DFT results

1. 0.50 ML O/Mo(110) in the (2×1) phase (3-fold hollow sites), tetrakis(dimethylamido)hafnium adsorbed, 1.12 nm² periodic slab model: rev-vdW-DF2//r2SCAN+rVV10 (remark: not checked against measurements; the adsorbed molecule has a nearly broken bond) molecular adsorption energy (negative if bound) -2.77 eV